Calculated properties

Compound; Space group; Method; States at the Fermi level per eV per atom of its element (Sc 3d); States at the Fermi level per eV per atom of its element (Mn 3d); States at the Fermi level per eV per atom of its element (Ru 4d)
Sc6MnRu5; Immm; r²SCAN; 0.51; 0.44; 0.36